First-principles data

Crystal & Space group & Case & Method & Remark & Result & lab value \\
\hline
tetragonal Co$_4$Zn & No. 87 & - & PBEsol+DMFT & - & highest long-lived on-site d-electron moment in the paramagnetic (PM) phase 0.828 μB; maximum short-time (τ = 0) d-shell moment 1.596 μB; mass enhancement m*/m 2.474 & - \\
monoclinic Y$_2$Hf$_2$N$_3$(001) surface & No. 12 & 5.5 Å thick layer & r²SCAN+SOC & doubtful: it includes the strain energy of another functional's geometry & surface energy per unit area 1.87 J/m^2 & - \\
orthorhombic ZrIrAl$_2$ & No. 63 & - & PBEsol & - & ΔE$_f$ -0.78 eV/atom & - \\
Hf3Ta2Ga3 & P63/mcm & Si substituting for Ga, 1 in 12 & r2SCAN & - & DOS within ~0.4 eV of E$_F$ 0.450 states/eV per atom & - \\
monoclinic CaZnAs(010) surface & No. 12 & 4.2 Å thick layer & HSE06 & - & surface energy per unit area 0.65 J/m^2 & - \\
Na2CN2 & C2/m & (100) surface, 11.8 Å film & SOGGA & - & electron affinity 1.66 eV & - \\
cubic Zr$_6$PtPd & No. 200 & $\mathrm{Ti_{Zr}}$ defect, substituted fraction x = 1/24 & PET-MAD-S 1.6 (machine-learned potential) & - & substitution energy E$_{sub}$ 0.03 eV & - \\
monoclinic K$_2$HOBr(100) surface & No. 11 & 6.3 Å thick layer & WC & - & theoretical direct band gap 3.352 eV & - \\
tetragonal Ti$_3$WCo$_2$ & No. 123 & - & PBEsol & - & DOS within ~0.4 eV of E$_F$ 0.943 states/eV per atom & - \\
monoclinic HfZr$_2$TiN$_4$(010) surface & No. 12 & 7.9 Å thick layer & HSE06 & doubtful: it includes the strain energy of another functional's geometry & surface energy per unit area 2.80 J/m^2 & - \\
SnZrO3 & R-3 & sheet, 1 layer & rVV10 & - & direction-averaged hole mass m$_h$ (harmonic mean) 1.560 m_0 & - \\
Sr3ZnIn & Cmcm & (001) surface, 11.3 Å film & r²SCAN+D3(BJ)-ATM+SOC & - & E$_{vac}$ − E$_F$ 2.87 eV & - \\
hexagonal Mg$_3$RhPd$_2$Ga$_3$ & No. 189 & $\mathrm{Vac_{Mg}}^{0}$ defect, 27-atom supercell & r2SCAN & - & average nearest-neighbor outward relaxation at the defect site -0.075 Å; largest atomic shift in the host crystal 0.308 Å & - \\
cubic CaTiF$_6$ (calcium hexafluorotitanate) & No. 225 & $\mathrm{Cl_{F}}$ defect, substituted fraction x = 1/24 & SOGGA & doubtful: it includes the strain energy of another functional's geometry & substitution energy E$_{sub}$ 2.74 eV & - \\
cubic ZrRuNiIn(110) surface & No. 216 & 6.7 Å thick layer & BEEF-vdW & - & E$_{vac}$ − E$_F$ 4.36 eV & - \\
pyrochlore Lu2Ge2O7 & Fd-3m & Al substituting for Ge, 1 in 8 & rev-vdW-DF2 & doubtful: it includes the strain energy of another functional's geometry & substitution energy E$_{sub}$ -1.93 eV & - \\
CaMnSb2 & P4/nmm & (100) surface, 10.7 Å film & HSE06 & not the ground state & DOS within ~0.2 eV of E$_F$ 0.359 states/eV per atom; spin polarisation of the electronic states near the Fermi level 5.32 %; largest atomic spin magnetic moment 4.205 μB & - \\
PdNi & C2/m & (001) surface, 13.0 Å film & WC & - & theoretical energy band gap 0.00 eV & - \\
cubic Ba$_2$CaReO$_6$ & No. 225 & $\mathrm{Rb_{Ba}}$ defect, substituted fraction x = 1/8 & HSE06 & doubtful: it includes the strain energy of another functional's geometry & substitution energy E$_{sub}$ 1.84 eV & - \\
anti-CdI2-type dititanium oxide & - & - & r2SCAN & - & a 2.955 Å; unit-cell parameter c 4.826 Å; ρ 5.084 g/cm3; average nearest-neighbor distance 2.145 Å; average bond length from Ti to its 3 closest atoms 2.145 Å & a = 2.96 Å (anti-CdI2 type, 298 K), density = 5 g/cm³ (hexagonal, X-ray density) \\
TiMo3Se4Te4 & P3m1 & S substituting for Se (site 2 of 4), 1 in 12 & mBEEF & doubtful: it includes the strain energy of another functional's geometry & substitution energy E$_{sub}$ -0.24 eV & - \\
NaBGeO4 & I-4 & (100) surface, 7.2 Å film & vdW-DF-cx & - & electron affinity 2.40 eV & - \\
tetragonal TaVMo$_6$ & No. 123 & $\mathrm{Nb_{Ta}}$ defect, substituted fraction x = 1/4 & PBEsol & - & substitution energy E$_{sub}$ 0.13 eV & - \\
TbRh2B2C & I4/mmm & (100) surface, 3.8 Å film & HSE06 & - & theoretical energy band gap 0.00 eV & - \\
SrCaIr2In8 & Pmm2 & - & r²SCAN+rVV10 & doubtful: it includes the strain energy of another functional's geometry & ΔE$_f$ -0.47 eV/atom & - \\
cubic LiScAuAl & No. 216 & - & PET-OMat-S (machine-learned potential) & - & lowest optical phonon frequency at Γ (imaginary shown as negative) 167.2 cm-1 & - \\
tetragonal Y$_4$Rh$_3$Pd & No. 123 & $\mathrm{Rh_{Pd}}^{0}$ defect, 32-atom supercell, referenced to the pure elements & r2SCAN & - & ΔE$_f$ 0.07 eV & - \\
Y6FeSn2 & P-62m & (10-10) surface, 20.9 Å film & r2SCAN & - & net magnetic moment μ 0.11 μB per atom & - \\
monoclinic Co$_2$Pt$_2$Ni$_3$(100) surface & No. 12 & 4.0 Å thick layer & PBEsol+SOC & - & DOS within ~0.2 eV of E$_F$ 1.436 states/eV per atom; largest atomic spin magnetic moment 1.931 μB; maximum absolute local orbital moment 0.138 μB & - \\
HgBiAs & R3m & (11-20) surface, 4.0 Å film & SG4 & doubtful: it includes the strain energy of another functional's geometry & surface energy per unit area 0.36 J/m^2 & - \\
orthorhombic Ga$_2$AlN$_3$ & No. 20 & $\mathrm{Ga_{Al}}^{0}$ defect, 48-atom supercell, referenced to the pure elements & LDA & doubtful: it includes the strain energy of another functional's geometry & ΔE$_f$ 1.90 eV & - \\
tetragonal TiTa$_2$(110) surface & No. 139 & 11.6 Å thick layer & PBEsol+SOC & - & surface energy per unit area 2.36 J/m^2 & - \\